Simulation summary

gaseous Mn(NH2)(CO)3, name: amidotricarbonylmanganese
functional: CCSD(T)//ωB97X-D3(BJ)
remark: not checked against measurements; spin-contaminated
vertical electron affinity: 1.26 eV
adiabatic electron affinity Eea: 1.63 eV
negative-ion vertical detachment energy: 1.94 eV

gaseous Co(CO)3(NO), name: tricarbonyl(nitrosyl)cobalt
functional: CCSD(T)//ωB97X-D3(BJ)
remark: not checked against measurements; spin-contaminated
vertical electron affinity: 0.80 eV